{"compound": "three-coordinated Si dangling-bond site (all three neighbours O) near the interface of SiO₂ on a Si(001) substrate, interface model 3", "system": "3.6 Å into the amorphous SiO2 from interface 2, total charge 0, reaction: Si• + H2O → Si-OH + H", "method": "RPBE", "remark": "one path at one site in one model; the bonds that change differ from those named; not checked against measurements", "transition-state energy relative to the isolated neutral dangling bond and gas-phase H₂O [eV]": 0.50}
{"compound": "Ge dangling bond with two Ge and one O back bonds near the Ge(001)/HfO₂ interface", "system": "0.4 Å into the Ge from interface 2, the lower (001) face of Ge against HfO2, total charge 0, reaction: Ge• + H2O → Ge-OH + H", "method": "HISS", "remark": "one path at one site in one model; the released atom ends up bonded, not free; may include a change elsewhere in the stack; more than one step, with one saddle converged; not checked against measurements", "transition-state energy relative to the isolated neutral dangling bond and gas-phase H₂O [eV]": 0.90}